Computed values

amorphous 94.7SiO₂-5.3B₂O₃ (mol%) / r2SCAN+rVV10 (remark: a learned potential made the glass) / density (d) 2.159 g/cm³ / modulus of elasticity 58.911 GPa / mean cationic coordination number ⟨CN⟩ 3.906 / mean bond distance 1.602 angstrom / ΔE_form -2.921 eV per atom
Zr₇₈Ni₂₂ metallic glass / r2SCAN (remark: a learned potential made the glass) / mass per unit volume 6.89 g/cm³
amorphous Hf95Y5 oxide / r2SCAN+rVV10 (remark: a learned potential made the glass) / density (d) 9.208 g/cm³ / modulus of elasticity 139.138 GPa / mean cationic coordination number ⟨CN⟩ 6.394 / mean bond distance 2.112 angstrom / ΔE_form -3.731 eV per atom
amorphous 66Ta₂O₅-21Y₂O₃-13Al₂O₃ (mol%) / r2SCAN+rVV10 (remark: a learned potential made the glass) / density (d) 6.965 g/cm³ / modulus of elasticity 98.524 GPa / mean cationic coordination number ⟨CN⟩ 5.865 / mean bond distance 2.044 angstrom / ΔE_form -3.223 eV per atom